Computed values

[rev-vdW-DF2] CH2CH2OH on Mo(110) with 4.5 preadsorbed N(CH3)2 per nm², 1.12 nm² cell (remark: the layer rearranges into a higher form than its reference, and a lower one may exist): q_Bader(ads) = -0.56 e, ΔWF on adsorption = 0.24 eV, upper end of the adsorbate's harmonic vibrational spectrum = 3652 cm-1
[rev-vdW-DF2] Rh* on Rh(111) in the presence of 6.0 preadsorbed P* per nm², 1.01 nm² cell (remark: the surface itself rearranges): q_Bader(ads) = -0.01 e, ΔWF on adsorption = -0.12 eV, upper end of the adsorbate's harmonic vibrational spectrum = 163 cm-1